Calculated properties

Within LAK, HfAgTeSe (R3m) (at 8 GPa) is found to have an average DOS within approximately ±0.2 eV of the Fermi level of 0.472 states/eV per atom and an average electron speed at the Fermi level of 4.973 10⁵ m/s.
Within DFT-PBEsol, Sr2SnTiO6 (Pmm2) (remark: doubtful) is found to have a mean atomic volume of 12.6 Å³/atom.
Within PW91, KMgSb (P4/nmm) (remark: doubtful) is found to have a harmonic mean of the directional hole effective masses of 0.525 m0.
the Co-Al compound CoAl (No. 166) (+1% (0001) biaxial strain) was studied in LDA (VWN), where its net magnetization equals 0.62 μB per atom.
Within DFT-PBEsol, ordered Ge$_{0.75}$Sn$_{0.25}$ (No. 164) (-1.6% (0001) biaxial strain) (remark: without LO-TO splitting) is found to have an ω$_{max}$(Γ) of 279 1/cm.
Within DFT (LDA), the W-Ta-Al compound WTaAl$_6$ (No. 12) is found to have a formation energy per atom of -0.24 eV atom⁻¹.
Al4P2AsSb (Pmm2) (at 6 GPa) was studied in PBE+D3, where its mean atomic volume equals 21.6 Å³/atom.
the calcium zirconium silicide CaZrSi$_2$ (No. 38) (+2% biaxial strain parallel to (001), zero out-of-plane strain) was studied in PET-OMat-S (machine-learned potential), where its E(ε) − E(0) equals 11.06 meV atom⁻¹ and its average in-plane normal stress (+ tensile, − compressive) equals 4.203 GPa.
Within SevenNet-l3i5 (machine-learned potential), the indium gallium aluminum nitride InGaAlN$_3$ (No. 156) is found to have an elastic stiffness c44 of 63.68 GPa.
the strontium hafnium tantalum oxide Sr$_2$HfTaO$_6$ (No. 123) was studied in DFT-r2SCAN, where its average DOS within approximately ±0.2 eV of the Fermi level equals 0.233 states/eV per atom.
GeSiO4 (Cmmm) (+1.2% uniaxial strain along [001]) was studied in DFT-PBEsol, where its cell length a equals 6.027 angstrom, its unit-cell parameter b equals 6.100 angstrom, its unit-cell edge length c equals 2.812 angstrom, its ρ equals 5.290 g/cm^3, its average nearest-neighbor distance equals 1.807 angstrom and its smallest first-neighbour distance of germanium equals 1.866 angstrom.
A sheet of HfTi2Se6 (+2.4% uniaxial strain in its plane, at right angles to a shortest lattice vector, other dimensions held) was studied in HSEsol (remark: doubtful: the step to a band edge, which was taken from another method's bands, may not hold here), where its E$_{vac}$ − E$_{VBM}$ equals 5.45 eV.
Within DFT-PBE, TiTaSiGe (Pmmm) (+2% uniaxial strain along [100]) is found to have a longest Ge bond length in the first coordination shell of 3.014 angstrom and an average Poisson strain of -0.686 %.
Within PET-OMat-S+D3(BJ) (machine-learned potential), ordered W$_{0.5}$Mo$_{0.5}$SSe (No. 187) (ε_[1$\bar{1}$00] = +2%, uniaxial) (remark: without LO-TO splitting) is found to have an ω$_{max}$(Γ) of 417 1/cm.
In2GaYN4 (Pm) was studied in MACE-MPA-0 (machine-learned potential), where its mean atomic volume equals 15.5 Å³/atom.
LaLuO3 (P3m1) (+0.8% biaxial strain in the (0001) plane) was studied in DFT-PBEsol, where its strain along the (0001) plane normal equals -0.917 %.